Calculations on hilgardite-type Pb2B5O9I with r²SCAN + SOC yield a valence-band spin splitting of 37 meV, a valence-band spin-splitting constant of 0.57 eV Å, a conduction band spin-splitting energy of 55 meV and a coefficient α of the linear-in-k spin splitting in the conduction band of 0.69 eV Å.
Calculations on ScY2Na3O6 (space group C2/m, No. 12) with r²SCAN + SOC yield a valence-band spin splitting of 0.00 meV, a valence-band spin-splitting constant of 0.00 eV Å, a conduction band spin-splitting energy of 0.00 meV and a coefficient α of the linear-in-k spin splitting in the conduction band of 0.00 eV Å.
With r²SCAN + SOC, we obtain for Ag2GeSiS4 (space group Pmn21) a valence-band spin splitting of 13 meV and a conduction band spin-splitting energy of 3 meV.
Calculations on Cu2SiTe2Se (space group Cmc2_1, No. 36) with r²SCAN + SOC yield a valence-band spin splitting of 8 meV and a conduction band spin-splitting energy of 22 meV.
With r²SCAN + SOC, we obtain for VTl2KSe4 (space group I-42m, No. 121) a valence-band spin splitting of 8 meV, a valence-band spin-splitting constant of 0.34 eV Å, a conduction band spin-splitting energy of 18 meV and a coefficient α of the linear-in-k spin splitting in the conduction band of 0.19 eV Å.
Calculations on PaScGeO6 (space group P-31c, No. 163) with r²SCAN + SOC yield a valence-band spin splitting of 0.00 meV, a valence-band spin-splitting constant of 0.00 eV Å, a conduction band spin-splitting energy of 0.00 meV and a coefficient α of the linear-in-k spin splitting in the conduction band of 0.00 eV Å.
Calculations on LuPS4 (space group P-1, No. 2) with r²SCAN + SOC yield a valence-band spin splitting of 0.00 meV, a valence-band spin-splitting constant of 0.00 eV Å, a conduction band spin-splitting energy of 0.00 meV and a coefficient α of the linear-in-k spin splitting in the conduction band of 0.00 eV Å.
With r²SCAN + SOC, we obtain for Tl2PbIn2Br6 (space group C2/m) a valence-band spin splitting of 0.00 meV, a valence-band spin-splitting constant of 0.00 eV Å, a conduction band spin-splitting energy of 0.00 meV and a coefficient α of the linear-in-k spin splitting in the conduction band of 0.00 eV Å.
With r²SCAN + SOC, we obtain for SiAsS3 (space group C2/m) a valence-band spin splitting of 0.00 meV, a valence-band spin-splitting constant of 0.00 eV Å, a conduction band spin-splitting energy of 0.00 meV and a coefficient α of the linear-in-k spin splitting in the conduction band of 0.00 eV Å.
With r²SCAN + SOC, we obtain for VRb2Te2S (space group P-1, No. 2) a valence-band spin splitting of 0.00 meV, a valence-band spin-splitting constant of 0.00 eV Å, a conduction band spin-splitting energy of 0.00 meV and a coefficient α of the linear-in-k spin splitting in the conduction band of 0.00 eV Å.
Calculations on C16H16FNO3 (space group P21) with r²SCAN + SOC yield a valence-band spin splitting of 0.00 meV and a conduction band spin-splitting energy of 0.00 meV.
Calculations on TiCuAgTe3 (space group C2/m, No. 12) with r²SCAN + SOC yield a valence-band spin splitting of 0.00 meV, a valence-band spin-splitting constant of 0.00 eV Å, a conduction band spin-splitting energy of 0.00 meV and a coefficient α of the linear-in-k spin splitting in the conduction band of 0.00 eV Å.
Calculations on CsCuO (space group Cmcm) with r²SCAN + SOC yield a valence-band spin splitting of 0.00 meV, a valence-band spin-splitting constant of 0.00 eV Å, a conduction band spin-splitting energy of 0.00 meV and a coefficient α of the linear-in-k spin splitting in the conduction band of 0.00 eV Å.
With r²SCAN + SOC, we obtain for YInTe2 (space group P3m1) a valence-band spin splitting of 160 meV, a valence-band spin-splitting constant of 1.0 eV Å, a conduction band spin-splitting energy of 7 meV and a coefficient α of the linear-in-k spin splitting in the conduction band of 0.12 eV Å.
Calculations on CuSe2Br (space group P2_1/c, No. 14) with r²SCAN + SOC yield a valence-band spin splitting of 0.00 meV, a valence-band spin-splitting constant of 0.00 eV Å, a conduction band spin-splitting energy of 0.00 meV and a coefficient α of the linear-in-k spin splitting in the conduction band of 0.00 eV Å.
With r²SCAN + SOC, we obtain for Mg3Rb4H10 (space group I4/mmm, No. 139) a valence-band spin splitting of 0.00 meV, a valence-band spin-splitting constant of 0.00 eV Å, a conduction band spin-splitting energy of 0.00 meV and a coefficient α of the linear-in-k spin splitting in the conduction band of 0.00 eV Å.
Calculations on AlTlRb2Sb2 (space group Ibam, No. 72) with r²SCAN + SOC yield a valence-band spin splitting of 0.00 meV, a valence-band spin-splitting constant of 0.00 eV Å, a conduction band spin-splitting energy of 0.00 meV and a coefficient α of the linear-in-k spin splitting in the conduction band of 0.00 eV Å.
Calculations on Cs6H2Br3F (space group C2/m, No. 12) with r²SCAN + SOC yield a valence-band spin splitting of 0.00 meV, a valence-band spin-splitting constant of 0.00 eV Å, a conduction band spin-splitting energy of 0.00 meV and a coefficient α of the linear-in-k spin splitting in the conduction band of 0.00 eV Å.
Calculations on TaScLa2O7 (space group Imma, No. 74) with r²SCAN + SOC yield a valence-band spin splitting of 0.00 meV, a valence-band spin-splitting constant of 0.00 eV Å, a conduction band spin-splitting energy of 0.00 meV and a coefficient α of the linear-in-k spin splitting in the conduction band of 0.00 eV Å.
With r²SCAN + SOC, we obtain for C9H4OF4 (space group P1) a valence-band spin splitting of 0.00 meV and a conduction band spin-splitting energy of 0.00 meV.
Calculations on BaP3 (space group C2/m, No. 12) with r²SCAN + SOC yield a valence-band spin splitting of 0.00 meV, a valence-band spin-splitting constant of 0.00 eV Å, a conduction band spin-splitting energy of 0.00 meV and a coefficient α of the linear-in-k spin splitting in the conduction band of 0.00 eV Å.
Calculations on HfCdLi2F8 (space group I-4, No. 82) with r²SCAN + SOC yield a valence-band spin splitting of 16 meV and a conduction band spin-splitting energy of 0.00 meV.
Calculations on ZnBaTeO5 (space group C2/c, No. 15) with r²SCAN + SOC yield a valence-band spin splitting of 0.00 meV, a valence-band spin-splitting constant of 0.00 eV Å, a conduction band spin-splitting energy of 0.00 meV and a coefficient α of the linear-in-k spin splitting in the conduction band of 0.00 eV Å.
With r²SCAN + SOC, we obtain for C8H8O3 (space group Cc, No. 9) a valence-band spin splitting of 0.00 meV and a conduction band spin-splitting energy of 0.00 meV.